DFT results

## monoclinic Y$_2$Hf$_2$N$_3$ (C2/m)
hybrid DFT (HSE06) results
remark: doubtful: it includes the strain energy of another functional's geometry
formation energy: -1.57 eV/atom

## trigonal ordered Ga$_{0.5}$Al$_{0.5}$As (P$\bar{3}$m1), silicon incorporated on the gallium sublattice, on 1 of 9 sublattice sites
DFT (PBEsol) results
density of states within about 0.4 eV of the Fermi level: 0.368 states/eV per atom

## scheelite-type BaMoO$_4$, tin incorporated on the molybdenum sublattice, on 1 of 8 sublattice sites
DFT (PBEsol) results
net spin moment of the cell: 2 μB
largest spin moment on one atom: 0.362 μB

## orthorhombic Ru$_4$CoNi$_3$ (Imm2)
DFT (r2SCAN) results
net magnetic moment: 0.18 μB/atom

## ScPdAg (Cmcm), (010) surface, 13.7 Å film
DFT (PBEsol) results
surface energy: 1.77 J/m2

## mitrofanovite Pt$_3$Te$_4$ (R$\bar{3}$m), selenium incorporated on the tellurium sublattice (site 1 of 2), on 1 of 16 sublattice sites
DFT (r2SCAN) results
substitution energy: 0.10 eV

## TiNbMoCo (Imm2), (100) surface, 11.1 Å film
hybrid DFT (HSE06) results
work function: 3.92 eV

## CrAl12 (Im-3), (001) surface, 3.7 Å film
DFT (PBEsol) results
remark: doubtful
net magnetic moment: 0.22 μB/atom

## triclinic W$_4$Ni$_3$ (P1)
HISS results
density of states within about 0.4 eV of the Fermi level: 0.558 states/eV per atom

## hexagonal Co$_2$Sn$_3$ (P6$_3$/mmc)
DFT (PBEsol) results
volume: 18.0 Å³/atom

## tetragonal PdAu$_2$In (I$\bar{4}$m2)
DFT (PBEsol) results
remark: without LO-TO splitting
highest zone-center phonon frequency: 159 cm-1

## tetragonal Mn$_4$RhCo$_3$ (I4/mmm), neutral antisite cobalt on the rhodium sublattice, periodic cell with 32 atoms
DFT (r2SCAN) results
mean outward shift of the defect site's first shell of neighbours: -0.054 Å
largest shift of a host atom: 0.055 Å

## tetragonal Co$_2$Zn$_2$Ga(100) surface (P4/mbm), 5.9 Å thick film
DFT (PBEsol) results
density of states within about 0.2 eV of the Fermi level: 0.931 states/eV per atom
spin polarisation near the Fermi level: -57.01 %
largest spin moment on one atom: 1.287 μB

## orthorhombic AlSI (Pmn2$_1$)
HSE06+D3(BJ) results
volume: 28.1 Å³/atom

## monoclinic Ga$_2$AlN$_3$ (Pm), neutral nitrogen vacancy (site 3 of 6), 24-atom cell, μ$_i$ = μ$_i$(pure element)
PET-MAD-S 1.6 (machine-learned potential) results
formation energy: 3.37 eV

## tetragonal Ti$_5$In$_2$Bi (I4/mmm), thallium incorporated on the indium sublattice, on 1 of 8 sublattice sites
r2SCAN+SOC results
remark: doubtful: it includes the strain energy of another functional's geometry
substitution energy: 0.55 eV

## L12 Ni$_3$Ge (Pm$\bar{3}$m), indium incorporated on the germanium sublattice, on 1 of 8 sublattice sites
BEEF-vdW results
substitution energy: 1.06 eV

## monoclinic BaTa$_2$S$_6$ (C2/m)
hybrid DFT (HSE06) results
volume: 27.0 Å³/atom

## orthorhombic MnSbSe$_2$Br(001) surface (Pnma), 12.7 Å thick film
HISS results
remark: not the ground state
largest spin moment on one atom: 4.674 μB

## Cd2In3AlO8 (R-3m), Sn substituting for In, 1 in 6
PET-OMat-S (machine-learned potential) results
substitution energy: 0.27 eV

## Cu8In (I4/mmm), (100) surface, 11.6 Å film
DFT (r2SCAN) results
work function: 4.39 eV

## monoclinic MgSc$_5$N$_6$(010) surface (C2/m), 4.7 Å thick film
DFT (PBEsol) results
surface energy: 3.20 J/m2

## hexagonal Y$_2$Pd$_6$Sb$_3$(10$\bar{1}$0) surface (P$\bar{6}$2m), 13.1 Å thick film
hybrid DFT (HSE06) results
remark: doubtful: it includes the strain energy of another functional's geometry
surface energy: 0.81 J/m2

## Cr3GaHfSe8 (R3m), neutral Cr vacancy, 26-atom cell, from the pure elements
DFT (PBEsol) results
formation energy: 2.58 eV